Calculated properties

GGA-PBEsol gives NbCu2 (space group Immm) (remark: doubtful: it relaxed to a cell whose proportions differ from the given one's by over 8%) a calculated electronic band gap of 0.00 eV.

GGA-PBEsol gives Cl substituting for S (4-fold site) in Sc2MnS4 (space group C2/m) (1 in 16) (remark: doubtful) a net spin magnetic moment per cell of 0.319 μB and a max. atomic spin moment ms of 4.028 μB.

GGA-PBEsol gives Pd2Nb(010) surface (space group Immm) (9.8 Å film) a surface energy γ of 2.65 J m-2.

rVV10 predicts that a two-dimensional crystal of ordered MoSe0.5Te1.5 (space group P2/m) (2 layers) (remark: doubtful) has an electron effective mass of 0.68 m_0.